- InHf2ZrS6 (001) surface in Cm, #8: r²SCAN (remark: on the second side of (001), next to S and Zr) r2SCAN E_act for surface dissociation of H2 (gas-phase initial state) 2.17 eV, r2SCAN dissociative adsorption energy of H2 (adjacent fragments) 1.98 eV, ETS for H2 dissociation in r2SCAN 2.17 eV
- CsInC4 in P6/mmm, #191: r²SCAN enthalpy of formation -0.1 eV/atom
- Rb2CuNbOTe3 in P21/c: HSE06 calculated minimum direct band gap 2.14 eV, calculated band gap with SOC 2.05 eV
- Ba23Pb(BO3)8P8 (11-20) surface in P3m1, #156: r²SCAN surface formation energy 1.7 J/m^2
- Er5Pd2Au in Pnma, #62: r²SCAN mass density 10.64 g/cm3, energy above the convex hull of competing phases 86 meV atom⁻¹, N(EF) 0.93 per eV per atom
- Sc5ZrGe3Se3 in Cm, #8: HSE06 mass density 5.15 g/cm3, energy above the convex hull of competing phases 45 meV atom⁻¹
- Zr2HTe in P4/nmm: r2SCAN+rVV10 enthalpy of formation -0.7 eV/atom
- Mo4CdSnB4 in I-42m, #121: r²SCAN atomic volume 13 Å³ per atom
- LiCaAs (210) surface in Pnma, #62: r2SCAN+rVV10 ionisation energy 4.3 eV
- Co45Pt15N8 in P-3m1, #164: r²SCAN atomic volume 11 Å³ per atom
- SrZrSb in P4/nmm, #129: r²SCAN atomic volume 30 Å³ per atom
- CuAu2Hg2 in Cmmm, #65: r²SCAN atomic volume 19 Å³ per atom
- Li2Ca9Sn3O4 in Cmmm, #65: r2SCAN+rVV10 atomic volume 21 Å³ per atom
- NdAg2In in Fm-3m: r²SCAN bulk elastic modulus 79 GPa
- LiHgGaS3 in Cc, #9: HSE06 enthalpy of formation -0.8 eV/atom
- Ti2Fe3Zn (01-12) surface in P-3m1, #164: r²SCAN surface formation energy 2.0 J/m^2
- AlTe (aluminum monotelluride) in P2_1/c, #14: r2SCAN+rVV10 mass density 3.88 g/cm3, energy above the convex hull of competing phases 75 meV atom⁻¹, E_coh per atom 3.48 eV/atom
- Ni2TiRe2TeO14 in R3, #146: r2SCAN+U+rVV10 enthalpy of formation -1.7 eV/atom
- Mg2Ni3Pt in P63/mmc: r²SCAN (remark: the magnetic order is undecided) magnetic moment 0.0 μB per atom
- ZnBe3Te4 in Pmn2_1, #31: HSE06 calculated minimum direct band gap 2.80 eV, calculated band gap with SOC 2.29 eV
- TlIn(BO3)2 in R-3, (10-14) surface: r2SCAN+rVV10 IE (semilocal DFT) 7.45 eV, electron affinity (semilocal DFT) 5.27 eV
- LiInO2 (lithium indium oxide) in Fd-3m, #227: r2SCAN+rVV10 bulk elastic modulus 111 GPa
- GaAlN2 in P-4m2, (101) surface: r²SCAN (remark: may be polar) surface formation energy 2.6 J/m^2
- YCuTe2 in P3m1, #156: a fit to the RPA's screening (on r2SCAN's bands) reciprocal screening length 1.22 Å⁻¹
- TiTa3S6 (001) surface in Cmcm, #63: r2SCAN+rVV10 work function 3.1 eV
- Co2O3 (cobalt(III) oxide) in Fddd, #70: r2SCAN+U atomic volume 9 Å³ per atom
- YOsAl2 in Cmcm, #63: r²SCAN mass density 7.19 g/cm3, energy above the convex hull of competing phases 93 meV atom⁻¹, E_coh per atom 5.39 eV/atom, N(EF) 0.71 per eV per atom
- K2Ba5F12 in R-3m, #166: r2SCAN+rVV10, harmonic r2SCAN-calculated lowest optical vibrational frequency at Γ (minus sign for imaginary modes) 27 cm^-1, highest optical phonon frequency at the Gamma point calculated with r2SCAN without LO/TO splitting 338 cm^-1, lowest phonon frequency at cell-doubling wave vectors from r2SCAN (negative values denote imaginary modes) 12 cm^-1, r²SCAN minimum phonon frequency (negative if imaginary, otherwise set to 0) 0 cm^-1, highest phonon frequency calculated with r2SCAN 346 cm^-1, mean vibrational frequency from the r²SCAN functional 183 cm^-1
- MgTi4C3N2 in R-3m: phonons alone in r2SCAN, at 300 K mean free path of conduction electrons at 300 K with the r2SCAN meta-GGA 13.9 nm
- wurtzite magnesium selenide in P6_3mc, #186: r²SCAN atomic volume 26 Å³ per atom
- MgCdTe2 in I-42d, #122: r2SCAN+rVV10, without spin-orbit coupling, averaged at 300 K, over all directions average hole effective mass 0.77 m₀
- SbO2F in P2_1/c, #14: HSE06 magnetic moment 0.0 μB per atom